Computed values

crystal & space group & functional & remark & energy of mixing from TiCo6Ge6 and TiCo6Si6 in the P6/mmm structure [meV/atom] \\
\hline
Co6TiSi5Ge & P-6m2 & LDA & doubtful: it includes the strain energy of another functional's geometry & 10.50 \\